Calculated properties

Q: What does r²SCAN with HSE06 band edges give for N on the C site in monoclinic Ho₂Si₄CN₆ in P2₁/c (in the growth environment that most promotes this defect)?
A: The defect formation energy at mid-gap is -0.12 eV.

Q: What does HSE06 give for C substituting for N in cubic Zn₄P₆N₁₂S in I-43m?
A: The (+1/0) CTL above the VBM is 0.26 eV, the (+1/0) CTL below the CBM is 5.56 eV, the (0/-1) CTL above the VBM is 2.40 eV and the (0/-1) CTL below the CBM is 3.42 eV.

Task: estimate the r²SCAN result for a (1 0 3)-oriented surface of tetragonal SmMn₂Si₂ in I4/mmm (terminated by Mn over Si).
Answer: isotropic surface stress f (tensile positive) 0.7 N/m

Task: estimate the r²SCAN result for a (1 1 2)-oriented surface of scheelite-type YVO₄ (terminated by O over O).
Answer: theoretical surface bandgap E_g 2.90 eV

Q: What does r²SCAN+rVV10 with HSE06 band edges give for Sb on the Zn site in trigonal CaZn₂Sb₂ in P-3m1 (remark: further charges may be stable)?
A: The 0–0 transition energy for electron capture starting from charge state 0 is 0.26 eV, the d_FC (electron capture, initial charge state 0) is 0.23 eV, the mean energy of the phonons coupled to electron capture by a center of charge 0 is 9 meV, the lower limit of the Huang-Rhys parameter for electron capture at q = 0 is 25.3 and the classical energy barrier to non-radiative electron capture by the defect in charge state 0 is 0.00 eV.

Task: estimate the r²SCAN result for a dilute Ru impurity in θ-CuAl₂ (remark: it replaces Cu).
Answer: ΔH_soln (at solute saturation) 1.26 eV, volume difference relative to the pure host 3.7 Å³ per solute atom and binding energy E_b of the most strongly bound adjacent solute–vacancy pair -0.01 eV

Q: What does r²SCAN give for a (10-11)-oriented surface of trigonal BaBi₂O₆ in P-31m (terminated by O over O and Bi)?
A: The surface energy σ is 0.7 J m⁻².

Task: estimate the r²SCAN with HSE06 band edges result for Li substituting for Cd in wurtzite-stannite Cu₂CdSiSe₄ (in the growth environment that most promotes this defect).
Answer: defect formation energy of the 0 charge state for E_F at the valence band edge 0.71 eV and defect formation energy of the -1 charge state for E_F at the valence band edge 0.78 eV

Task: estimate the r²SCAN+rVV10 result for tetragonal AgCuInGaSe₄ in I-4.
Answer: theoretical bandgap 0.3 eV

Task: estimate the r²SCAN result for an electron trapped by its own lattice distortion in tetragonal Cu₂InAlS₄ in I-4 (remark: no self-trapped carrier was found).
Answer: polaron binding energy 0.00 eV

Task: estimate the HSE06 result for Zn vacancy in ZnSO4 in Pnma (remark: By its imaginary polar vibration the perfect crystal would distort at 0 K, and these numbers are for the undistorted form).
Answer: (0/-2) CTL above the VBM 0.96 eV and (0/-2) CTL below the CBM 5.28 eV

Q: What does r²SCAN with HSE06 band edges give for F substituting for O in CrVO4-type InPO₄ (frac. coords [0, 0.25, 0.06], Wyckoff symbol 8f) (remark: further charges may be stable)?
A: The (+1/0) CTL above the VBM is 3.64 eV and the (+1/0) CTL below the CBM is 0.82 eV.